Computed values

| Compound | Symmetry | Case | Method | Remark | Result |
|---|---|---|---|---|---|
| H at an interstitial site in amorphous Sn-Zn oxide (Sn:Zn = 1:2 at. ratio) | - | model 4 (154 atoms/cell) | DD-PBE0 + transition-state theory with r²SCAN prefactors | a learned potential made the glass; the activation energy is too high, to judge by measurements on In-Ga-Zn oxides | log10 of the defect diffusion coefficient in cm²/s for charge state +1 at 100 °C -15.7; log10 of the defect diffusion coefficient in cm²/s for charge state +1 at 200 °C -12.8; log10 of the defect diffusion coefficient in cm²/s for charge state +1 at 300 °C -11.0; log10 of the defect diffusion coefficient in cm²/s for charge state +1 at 400 °C -9.7 |
| O_i near the SiO2/Al0.25Ga0.75N interface, both polar faces of Al0.25Ga0.75N | - | 0.3 Å into the amorphous SiO2 from interface 2, the N face, (000-1), of Al0.25Ga0.75N against SiO2, bonded to 1 Ga + 1 O + 1 Si at charge +2, bonded to 1 Ga + 1 Si at charge -2 | HSE | one site in one model; its depth differs with its charge | total spin magnetisation in charge state -2 0.00 Bohr magnetons; closest-neighbor bond length of the O atom, to Si, charge state -2 1.615 Å; IAO charge of the O atom, charge state -2 -0.89 e |
| Ta (tantalum metal) | Im-3m, no. 229 | substitutional Pd on the Ta site at the maximum of the generalized stacking fault energy (GSFE) curve for 1/2[1-11] slip on the (110) plane | PBEsol on r²SCAN geometries | not checked against measurements | E_seg at the site nearest the fault plane, negative for binding 0.128 eV; E_seg at the most stable site near the fault, negative for binding 0.033 eV |
| HfB2 (hafnium diboride) | P6/mmm, no. 191 | Cl_i center, energetically preferred site, Cl with 2 neighboring B | r²SCAN | - | Bader charge on Cl -1.48 e; volume of the Cl atom's Bader basin 13.1 Å³ |
| MgO (magnesia) | - | C_O center, spin magnetic moments of 1 and 2 μB in charge states +3 and +2, respectively, metastable in charge state +2 | r²SCAN | it has rearranged away from the named sites; one charge is never the lowest (negative U) | configuration-coordinate difference ΔQ between the q = +3 and q = +2 equilibrium geometries 2.58 amu^½ Å; largest atomic displacement between the +3 and +2 charge states 0.33 Å |
| Cu(dmap)2 adsorbed on Al-terminated θ-CuAl2(001) precovered with 2.7 CH3CH(CH2)CH3 per nm² | - | 1.83 nm² cell, dmap: 1-dimethylamino-2-propoxide | optB88-vdW//rev-vdW-DF2 | the same calculation in rev-vdW-DF2 missed its lab check on clean surfaces; the surface itself rearranges; the layer rearranges into a higher form than its reference, and a lower one may exist; the search may have missed a lower arrangement of the layer | adsorption energy, with more negative values meaning stronger binding -4.55 eV |
| monoclinic hafnia | P21/c, no. 14 | H_i-In_Hf associate, N↑ − N↓ equivalent to 1 μB at q = +1 and 0 μB at q = 0 | HISS + one-dimensional multiphonon theory with HSE06 coupling | the host also self-traps holes; from an extrapolated curve; near or past the s-wave limit, so it only shows fast capture; such values missed their lab check badly, and real capture can be far faster | hole capture cross section by direct multiphonon emission at 300 K for the defect in charge state 0 8.7e-15 cm² |
| amorphous ternary oxide containing indium and gallium in a mole ratio of 3 to 1 | - | In atom (bonded to 6 O at 2.10 to 2.36 Å) (the 3rd highest in coupling of 3 such), quenched structure 8, no defects | LAK on r²SCAN geometries | such values missed their lab check, which had only other elements; a learned potential made the glass | ¹¹⁵In quadrupolar coupling constant C_Q -191 MHz |
| α-cristobalite SiO2(101) with 4.9 single silanols per nm² | - | O atom (in C4H10InO3; bonded to 2 O) of the adsorbed product of the step O-InEt2* + O3 → O-InEt(OOOEt)* (earlier: InEt3 binds at O-H and loses Et as C2H6), coverage 0.61 per nm² | r²SCAN ΔSCF on r²SCAN+rVV10 geometries | its lab check passed, but had no case like this; the product may have lower forms | O 1s binding energy (referenced to the vacuum level of the adsorbate-free surface, calibrated to one measured line) 540.30 eV; E_B(O 1s) − E_B(substrate O 1s) 2.33 eV; O 1s initial-state shift vs. the substrate line 2.84 eV; final-state contribution to the O 1s core-level shift relative to the substrate peak -0.51 eV |
| BH3* → BH2* + H* on Ru(0001) at an hfac precoverage of 1.3 nm⁻² | - | 1.59 nm² cell, hfac: hexafluoroacetylacetonate | rev-vdW-DF2 | not checked against measurements | ΔE_r (each adsorbed species calculated separately) 0.10 eV |
| α-aluminum oxide | R-3c, no. 167 | V_Al-Hf_Al associate, charge -1, spin 1/2, about C1 symmetry, nucleus: Al with 6 O at 1.88 to 1.94 Å, part of the defect, 3.66 Å from the atom with the most spin | r²SCAN on HSE06 geometries | the isotropic part lacks core polarization | isotropic ²⁷Al HFCC -0.61 MHz; axial part b of the aluminum-27 hyperfine interaction (A∥ = A_iso + 2b) 0.34 MHz |
| outward B diffusion at the C49-TiSi2(021) surface with Si termination | - | axes a < c < b, 1.2 B atoms/nm², from its most stable site 2.37 to 4.73 Å deep to that up to 2.37 Å deep | r²SCAN+rVV10 + harmonic transition-state theory on rescaled rev-vdW-DF2 geometries and vibrations | not checked against measurements; the real surface would probably be partly covered by its own adatoms; a host atom moved far off its site; the saddle leads to a state with a displaced host atom | log₁₀(k/s⁻¹) at 200 °C -1.2; log₁₀(k/s⁻¹) at 300 °C 1.3; log₁₀(k/s⁻¹) at 400 °C 3.0 |